Simulation summary

AgCuPdSn (space group R3m) | PBEsol+D3(BJ) | calculated band-gap energy: 0.00 eV
cubic diamond (C) | PBE | calculated band-gap energy: 4.12 eV; vs measured: band gap 5.4 eV (diamond, 300 K)
Hf2MgO5 (space group Cmcm), -0.8% uniaxial strain along [010] | r2SCAN | calculated band-gap energy: 5.55 eV
Sb2SeTe2, 2D slab | HSE06 | calculated band-gap energy: 0.94 eV
Ti2ZrBa3O9 (space group P4mm), at 10 GPa | PBEsol | calculated band-gap energy: 1.90 eV
YGaN2 (space group P4/mmm), at 3 GPa | LDA | calculated band-gap energy: 0.00 eV
Ti2CTe2 (space group I4/mmm) | r2SCAN | calculated band-gap energy: 0.00 eV
MoIrO5 (space group Amm2), +4.5% biaxial strain in the (001) plane | PBE | calculated band-gap energy: 0.00 eV
Si8C7Ge (space group P3m1), at 1 GPa | GFN1-xTB (tight binding) | calculated band-gap energy: 0.00 eV
ordered Mg0.75Zn0.25O (space group Pm-3m), -1.2% uniaxial strain along [111] | LDA+U | calculated band-gap energy: 2.85 eV
GaInO3 (space group R32), -0.75% biaxial strain in the (10-10) plane | HSE06@PBE | calculated band-gap energy: 2.94 eV; vs measured: unstrained GaInO3 (β-Ga2O3 type, C2/m): band gap 3.3 eV (approximate)
SnHfPb2O6 (space group I4mm) | PBE | calculated band-gap energy: 2.42 eV
NaAlAsI (space group Fmmm), +1% biaxial strain in the (010) plane, other dimensions held | revPBE+D3 | calculated band-gap energy: 1.19 eV
SrZrO3 (space group Cmcm), -2.25% biaxial strain in the (001) plane | r2SCAN | calculated band-gap energy: 4.00 eV
FePtPdNi (space group Pmmm), +0.75% biaxial strain in the (010) plane | PBEsol | calculated band-gap energy: 0.00 eV
pyrochlore Nb2Pb2O7, -1.6% biaxial strain in the (001) plane | PBE | calculated band-gap energy: 1.02 eV